DFT results

When Na4Zr2Ge3O12 (R-3c) is calculated with r2SCAN meta-GGA, the ΔH$_{f}$ is -2.44 eV atom⁻¹.
We ran r²SCAN+U on monoclinic Ba$_{2}$YCoO$_{5}$ (barium yttrium cobalt oxide) (P2$_{1}$, #4) and found that its ΔH$_{f}$ is -2.72 eV atom⁻¹.
We ran r²SCAN+rVV10 on triclinic C$_{21}$H$_{14}$O$_{5}$ (P-1, #2) and found that its ΔH$_{f}$ is -0.21 eV atom⁻¹.
When triclinic C$_{20}$H$_{13}$ClO$_{2}$S (P-1, #2) is calculated with r²SCAN+rVV10, the ΔH$_{f}$ is -0.04 eV atom⁻¹.
When monoclinic La$_{4}$PtS$_{7}$ (lanthanum platinum sulfide) (C2/m, #12) is calculated with r2SCAN meta-GGA, the ΔH$_{f}$ is -2.08 eV atom⁻¹.
When MnScF7 (P21) is calculated with r²SCAN+U, the ΔH$_{f}$ is -3.27 eV atom⁻¹.
We ran r2SCAN meta-GGA on rhombohedral Rb$_{2}$SrAg$_{2}$H$_{6}$ (rubidium strontium silver hydride) (R-3m, #166) and found that its ΔH$_{f}$ is -0.22 eV atom⁻¹.
When orthorhombic Mg$_{3}$ZrRh$_{3}$ intermetallic (Cmmm, #65) is calculated with r2SCAN meta-GGA, the ΔH$_{f}$ is -0.57 eV atom⁻¹.
When trigonal MnTlSbCl$_{6}$ (P312, #149) is calculated with r²SCAN+U+rVV10, the ΔH$_{f}$ is -1.22 eV atom⁻¹.
When miassite (Rh$_{17}$S$_{15}$) is calculated with r2SCAN meta-GGA, the ΔH$_{f}$ is -0.55 eV atom⁻¹.
When orthorhombic Mg$_{2}$GeO$_{4}$ (Fddd, #70) is calculated with r2SCAN meta-GGA, the ΔH$_{f}$ is -2.44 eV atom⁻¹.
When orthorhombic La$_{2}$Pd$_{5}$Zn$_{5}$ intermetallic (Pmmm, #47) is calculated with r2SCAN meta-GGA, the ΔH$_{f}$ is -0.67 eV atom⁻¹.
We ran r²SCAN+U on monoclinic Ra$_{2}$SrPuO$_{6}$ (radium strontium plutonium oxide) (P2$_{1}$/c, #14) and found that its ΔH$_{f}$ is -3.02 eV atom⁻¹.
We ran r2SCAN meta-GGA on MgMnGa2 (P4/mmm) and found that its ΔH$_{f}$ is -0.16 eV atom⁻¹.
We ran r2SCAN meta-GGA on trigonal BiCs$_{3}$Sb$_{2}$O$_{6}$ (P-3m1, #164) and found that its ΔH$_{f}$ is -1.57 eV atom⁻¹.
We ran r²SCAN+rVV10 on tetragonal Tl$_{4}$HgI$_{6}$ (thallium mercury iodide) (P4/mnc, #128) and found that its ΔH$_{f}$ is -0.64 eV atom⁻¹.
When monoclinic Li$_{2}$CrUSe$_{4}$ (lithium chromium uranium selenide) (P2/m, #10) is calculated with r2SCAN meta-GGA, the ΔH$_{f}$ is -1.31 eV atom⁻¹.
When Li9Ge4 (Cmcm) is calculated with r2SCAN meta-GGA, the ΔH$_{f}$ is -0.38 eV atom⁻¹.
When RbNaSn2Br6 (R3) is calculated with r²SCAN+rVV10, the ΔH$_{f}$ is -1.22 eV atom⁻¹.
When HgH2S (C2/m) is calculated with r²SCAN+rVV10, the ΔH$_{f}$ is -0.06 eV atom⁻¹.
We ran r²SCAN+rVV10 on monoclinic BiSbS$_{3}$ (C2/m, #12) and found that its ΔH$_{f}$ is -0.30 eV atom⁻¹.
We ran r²SCAN+rVV10 on triclinic C$_{12}$H$_{16}$NiO$_{2}$S$_{8}$ (P-1, #2) and found that its ΔH$_{f}$ is -0.10 eV atom⁻¹.
We ran r2SCAN meta-GGA on orthorhombic CaInGaSn intermetallic (Pmmm, #47) and found that its ΔH$_{f}$ is -0.35 eV atom⁻¹.
We ran r2SCAN meta-GGA on cubic MgIrSb (magnesium iridium antimonide) (F-43m, #216) and found that its ΔH$_{f}$ is -0.45 eV atom⁻¹.
We ran r2SCAN meta-GGA on Y2Zr3Ga4 (P21/c) and found that its ΔH$_{f}$ is -0.68 eV atom⁻¹.
We ran r²SCAN+rVV10 on Ca4GeI5 (C2/m) and found that its ΔH$_{f}$ is -1.52 eV atom⁻¹.
We ran r2SCAN meta-GGA on tetragonal LaCoGaN (lanthanum cobalt gallium nitride) (P4/nmm, #129) and found that its ΔH$_{f}$ is -0.82 eV atom⁻¹.
When monoclinic Rb$_{3}$Nd$_{2}$AcS$_{6}$ (rubidium neodymium actinium sulfide) (C2/m, #12) is calculated with r²SCAN+rVV10, the ΔH$_{f}$ is -2.15 eV atom⁻¹.
When LaGdOs2P2O2 (P4mm) is calculated with r2SCAN meta-GGA, the ΔH$_{f}$ is -2.05 eV atom⁻¹.
We ran r²SCAN+U on monoclinic Cs$_{4}$PuF$_{7}$ (cesium plutonium fluoride) (C2/m, #12) and found that its ΔH$_{f}$ is -3.27 eV atom⁻¹.
We ran r2SCAN meta-GGA on monoclinic Y$_{3}$Sc$_{4}$S$_{8}$ (yttrium scandium sulfide) (C2/m, #12) and found that its ΔH$_{f}$ is -2.23 eV atom⁻¹.
We ran r²SCAN+rVV10 on monoclinic Ba$_{2}$Sr$_{3}$CaTe$_{6}$ (barium strontium calcium telluride) (C2/m, #12) and found that its ΔH$_{f}$ is -2.02 eV atom⁻¹.